Simulation summary

* MnPd₇ (Fm3̄m, #225): r²SCAN formation energy -0.20 eV per atom
* TaVB₃ (Cmcm, #63), yttrium dissolved at low concentration: r²SCAN heat of solution of Y 0.00 eV, heat of solution of Y at saturation 1.58 eV, change of volume by one atom of Y 6.7 Å³
* Sr₄SnN₄ (P1̄, #2): r²SCAN magnetic moment 0.00 μB per atom
* Cu₁₈Sc₁₇TiO₃₆ (P3̄m1, #164): r2SCANh formation energy -2.62 eV per atom
* MnV₂O₅ (Cmcm, #63): r2SCAN+rVV10 calculated band gap 0.50 eV
* roquesite (copper indium sulfide): an optimally tuned hybrid (PBE-based) tuned share of exact exchange at short range 25.7 %, spread of the Wannier function that it's tuned on 3.54 Å²
* BaNd2NiO5 (Immm): r2SCAN+U (remark: 4f moments left out) largest atomic moment 1.62 μB, magnetisation 0.00 T, lead of parallel spins over the best other order -52 meV per magnetic atom
* Sc₂InSe₄ (C2/m, #12): r2SCAN+rVV10 volume 25.2 Å³ per atom
* MgZn₂S₃ (Cmc2₁, #36), neutral S vacancy (V_S): r²SCAN change of the net moment by a vacancy 0.00 μB
* SrAl₂Te₄ (I422, #97), (100)-oriented surface: r2SCAN+rVV10 ionization energy 5.83 eV
* beta-bismuth tantalate: r²SCAN (remark: without LO-TO splitting) highest zone-center phonon 910 cm⁻¹
* Mg₂ZnSe₂S (Cmc2₁, #36): r2SCAN+rVV10 magnetic moment 0.00 μB per atom
* Th₃GeO₈ (I4̄2m, #121), (100)-oriented surface: r²SCAN surface energy 1.22 J/m²
* LiCeZnAs₂ (P3m1, #156), (0001)-oriented surface: r2SCAN+rVV10 (remark: may be polar) surface energy 0.76 J/m²
* Ca₃CoScO₆ (R3̄c, #167): r²SCAN shear modulus 86 GPa, Young's modulus 215 GPa
* La₁₆TiCu₁₅Sb₃₂ (I4̄2m, #121): r2SCAN+rVV10 formation energy -0.85 eV per atom